DFT results

## Cu substituting for Si at the coincidence interface of tetragonal MoSi2(110) with Si-terminated 3C-SiC(111), one solute atom per 0.71 nm², matched at 4:9 surface cells, rotated by 0.1°, SiC strained by -2% and -2.3%
r2SCAN meta-GGA results
remark: this method missed its lab check; an idealized interface, with no sites tried inside the SiC; includes a transfer of charge that parted faces wouldn't have
Rice-Wang change in cleavage work per impurity atom (negative when embrittling), impurity left on the SiC side of the cleaved interface: 0.40 eV
change in work of separation per unit area, solute on the SiC fracture surface: 0.09 J/m2

## Al(CH3)2Cl* → Al(CH3)Cl* + CH3* on the (110) face of IrAl, Al/Ir-terminated, with 2.9 PF3 nm⁻² preadsorbed, 1.02 nm² cell
harmonic transition-state theory on optB88-vdW//rev-vdW-DF2 results
remark: the same calculation in rev-vdW-DF2 missed its lab check on clean surfaces' barriers; a bond is so stretched that an adsorbate may be little more than its pieces; it may split as it lands; the saddle has no imaginary mode on a rigid slab; may be too fast, as any rise to the separated fragments isn't counted
200 °C forward rate constant, log10(k/s⁻¹): 10.6
300 °C forward rate constant, log10(k/s⁻¹): 11.0
400 °C forward rate constant, log10(k/s⁻¹): 11.3

## α-cristobalite SiO2(101) with 4.9 single silanols per nm², C atom (in a molecule with no bond to the surface; bonded to H, N and 2 C; one of 2 alike) of intact adsorbed SiH3(NiPr2), coverage 0.61 per nm²
r²SCAN ΔSCF on r²SCAN+rVV10 geometries results
remark: not checked against measurements
core-level C 1s binding-energy shift (relative to C bonded to H, N and 2 C in gaseous SiH3(NiPr2)): 0.08 eV

## hexagonal La2O3 (space group P-3m1), oxygen vacancy defect adjacent to hafnium on the lanthanum site, in its lowest form at each charge
HSE06 hybrid DFT results
remark: not checked against measurements
change in defect formation energy at -1.5% volumetric strain under hydrostatic deformation, charge state +1, Fermi level at the VBM: -35 meV
change in defect formation energy at +1.5% volumetric strain under hydrostatic deformation, charge state +1, Fermi level at the VBM: 16 meV
change in defect formation energy at -2% biaxial strain in the (001) plane for charge state +1, with the Fermi level at the VBM: -132 meV
change in defect formation energy at +2% biaxial strain in the (001) plane for charge state +1, with the Fermi level at the VBM: 169 meV
E_form(ε = -1%) − E_form(ε = 0), uniaxial σ ∥ [100], q = +1, EF = EV, lowest-energy orientation: -20 meV
E_form(ε = +1%) − E_form(ε = 0), uniaxial σ ∥ [100], q = +1, EF = EV, lowest-energy orientation: 2 meV

## near-interfacial V_O defect with one F atom added, a-Al2O3 on a-SiO2, 5.2 Å into the amorphous Al2O3 from interface 1
HISS results
remark: one site in one model; one charge is only metastable; the glass itself may hold the carrier; includes a wider rearrangement of the stack; the same calculation in HSE06 missed its lab check
trap energy ET − EV for the +1/0 transition, with respect to the a-Al2O3 valence band: 6.60 eV

## Rh(cyclo[C(CHCH3)CHCHCHCH])(1,3-chd) on the Rh(100) surface, chd: 1,3-cyclohexadiene
rev-vdW-DF2 results
remark: a bond is so stretched that an adsorbate may be little more than its pieces; an adsorbate's ring lies on the surface, and has nearly left its metal
minimum Rh(ads)-Rh(surf) bond distance: 2.50 angstrom
shortest adsorbate-to-substrate C–Rh bond distance: 2.12 angstrom
shortest adsorbate-to-substrate H–Rh bond distance: 1.94 angstrom
intra-adsorbate Rh–C bond length: 2.07 angstrom
maximum C–C bond distance in the adsorbate: 1.53 angstrom
intra-adsorbate C–H bond length: 1.14 angstrom

## initially adsorbate-free monoclinic ZrO2(001) (restructured, HCl uptake of 2.8 molecules nm⁻²), removal of one surface atom as H2O(g), 1.07 nm² cell
RPBE//r²SCAN+rVV10 results
remark: not checked against measurements; a rebuilt layer, which a real surface needn't reach; an upper bound
minimum removal energy over the sites sampled, any ligands coming from the surface: 1.13 eV

## clean β-Si3N4(0001) surface, C atom (bonded to O and 2 Co, and to N of the surface) of intact adsorbed dicobalt hexacarbonyl tert-butylacetylene, coverage 0.67 per nm²
PBEsol ΔSCF on r²SCAN+rVV10 geometries results
remark: its lab check passed, but had no case like this; the surface is metastable, as it has a lower form; partly dissociated, with a bond stretched by over 18%; at best metastable, as a reacted form is lower; a bond of the surface opens; less sure, as electrons probably drifted into a level that the hole pulls down
C 1s core ionization energy (relative to the vacuum level of the surface with no adsorbate, calibrated using one experimental peak): 292.08 eV

## indium zinc oxide (amorphous, 2 In per 1 Zn), O atom (bonded to 4 In; 2.80 Å from the defect) at an O vacancy holding one H (charge +1; as H on metal; the missing O was bonded to 3 In; nearest metals In at 1.7 Å, In at 2.0 Å, In at 3.3 Å, Zn at 3.5 Å and In at 3.6 Å)
r2SCAN meta-GGA results
remark: not checked against measurements; a learned potential made the glass; includes a lasting rearrangement of the glass; without the cell's charged background, about 0.2 eV higher per unit of positive charge; with the core hole its sign may differ
O 1s binding energy shift in the initial-state approximation, relative to the O mean in the pristine film: -0.11 eV
initial-state O 1s core-level shift (CLS) from the same atom's binding energy in the pristine structure: -0.05 eV

## interstitially incorporated W in amorphous GeSe, charge +5, Fermi level at mid-gap, mean over cells' lowest sites
r²SCAN+rVV10 on r²SCAN geometries results
remark: not checked against measurements; a learned potential made the glass
heat of solution relative to bulk W: 3.42 eV
solution energy relative to a free tungsten atom: -4.93 eV

## Si dangling bond backed by three O close to the nitrided-SiO2/Si0.75Ge0.25(110) interface, with Si0.75Ge0.25(110) strained to match Si, 6.1 Å into the amorphous SiO2 from interface 1, total charge 0, reaction: Si• + HF → Si-F + H
RPBE results
remark: one path at one site in one model; the released atom ends up bonded, not free; not checked against measurements
activation energy for the reverse reaction, Ea,r: 2.40 eV

## otherwise H-terminated Si(110), reaction Cl* + H* → HCl(g) (recombinative desorption) at two top atoms that face each other across a trough (Si-Cl and Si-H), 1.25 nm² cell
rev-vdW-DF2//r²SCAN+rVV10 results
remark: r2SCAN+rVV10 missed its lab check on barriers
Ea: 2.76 eV
backward barrier from the adsorbed products: -0.07 eV
max(Ej − Ei) over all states i and later states j of the reaction path, including the desorbed state: 3.07 eV